Simulation summary

AlBAs2 [R3m]
functional: PBE
volume per atom: 18.7 Å3/atom